Simulation summary

Task: estimate the LDA result for tetragonal Hf$_{0.5}$Zr$_{0.5}$O$_{2}$ in P42/nmc with Al at 3.12% and Sc at 3.12% of the cation sites and O vacancies at 1.56% of the O sites for charge neutrality (stress-free, Hf$_{15}$Zr$_{15}$AlScO$_{63}$ SQS supercell, one configuration) (remark: not checked against measurements; the tetragonal cell is distorted, and is tetragonal only on average).
Answer: smallest pseudocubic lattice constant 5.012 Å, length of the middle pseudocubic axis 5.024 Å and largest pseudocubic lattice parameter 5.097 Å

Task: estimate the r2SCAN result for a Ga atom (bonded to 4 O; 4.00 Å from the defect) at interstitial H (charge -1; as H on metal; nearest metals Ga at 1.6 Å, Ga at 2.4 Å, Zn at 2.5 Å, Zn at 3.0 Å and In at 3.5 Å) in amorphous oxide with a metal composition of In:Ga:Zn = 2:2:1 (remark: such values missed their lab check; a learned potential made the glass; usually not the lowest form at this charge; includes a lasting rearrangement of the glass).
Answer: ⁷¹Ga quadrupole coupling C_Q (eQV_zz/h) -13.4 MHz and η$_{Q}$ 0.55